rhombohedral Mn₂AuN(11-20) slab (No. 166), d_slab = 7.2 Å
functional: WC
magnetization M: 1.30 Bohr magnetons per atom